Simulation summary

Ga2PbBr6 (R3, no. 146); rVV10; theoretical widest gap near the Fermi level: 2.069 eV; theoretical gap between filled and empty levels: 2.069 eV